Compound & Symmetry & Theory & Interband part of Im ε(ω) at a photon energy of 0.5 eV & Interband part of Im ε(ω) at a photon energy of 0.75 eV & Interband part of Im ε(ω) at a photon energy of 1 eV & Interband part of Im ε(ω) at a photon energy of 1.25 eV & Interband part of Im ε(ω) at a photon energy of 1.5 eV & Interband part of Im ε(ω) at a photon energy of 2 eV \\
\hline
Hf2Ni4ZnIn & P-3m1 & r2SCAN & 44 & 31 & 23 & 23 & 19 & 13 \\